Calculated properties

At the r²SCAN level, a neutral rubidium-site vacancy (V_Rb) in orthorhombic PdRbCsSe2 (space group Imm2, #44) (35-atom host supercell) shows a mean outward shift of the defect site's first shell of neighbours of -0.029 Å and a largest shift of a host atom of 0.454 Å.
At the BLYP level, a tetragonal AlAg4(101) slab (space group I4/m, #87) (10.2 Å slab) (remark: doubtful: it includes the strain energy of another functional's geometry) shows a surface energy of 0.45 J/m2.
At the optB88-vdW level, a neutral antimony-site vacancy (V_Sb) in orthorhombic ordered AlAs0.75Sb0.25 (space group Amm2, #38) (48-atom cell, μ_i = μ_i(pure element)) (remark: doubtful: it includes the strain energy of another functional's geometry) shows a formation energy of 2.25 eV.
At the GFN1-xTB (tight binding) level, monoclinic Ti7C2N5 (space group C2/m, #12) shows a shear modulus (Hill average) of 114.0 GPa, a Young's modulus (Hill average) of 295.8 GPa and a Poisson's ratio (Hill average) of 0.298.
At the HSE level, an orthorhombic Sn3ScMg2(100) slab (space group Cmmm, #65) (6.7 Å slab) (remark: doubtful: it includes the strain energy of another functional's geometry) shows a surface energy of 0.71 J/m2.
According to SG4, rhombohedral FeY8Sb3Te3Se (space group R-3m, #166) has a density of states within about 0.4 eV of the Fermi level of 0.571 states/eV per atom.
According to GGA-PBEsol, a monoclinic HgCdBeTe3(010) slab (space group Cm, #8) (10.9 Å slab) has an ionization potential of 5.11 eV.
According to r²SCAN, a nitrogen-for-selenium substitution (N_Se) (site 1 of 2) in 4Hb-tantalum(IV) selenide (space group P63/mmc, #194) (1 out of 24) (remark: doubtful: it includes the strain energy of another functional's geometry) has a substitution energy of 0.08 eV.